Computed values

Ag4Cu2Ga (space group I4/mmm) by r2SCAN+D3(BJ) => calculated band gap 0.00 eV
Zr2S (space group P-3m1) by optPBE-vdW => calculated band gap 0.00 eV
AlInS6Si2 (space group Cm), +2.4% uniaxial strain along [100], other dimensions held by HSE06+D3(BJ) => calculated band gap 1.87 eV
NiSn (space group Pmmn) by HSE03 => calculated band gap 0.00 eV
HgLi4N2 (space group R-3m) by vdW-DF2 => calculated band gap 0.55 eV
LaYO2H2 (space group P-4m2), 1 + 1 superlattice by r2SCAN+D3(BJ) => calculated band gap 3.51 eV
Mg2SiO4 (magnesium orthosilicate) (space group Imma) by HSE => calculated band gap 5.94 eV [lab value: Mg2SiO4 (forsterite, Pnma): band gap 8.7 eV (300 K, normal-incidence specular reflectance)]
Sc2C (discandium carbide) (space group P-3m1) by r2SCAN+D3(BJ) => calculated band gap 0.00 eV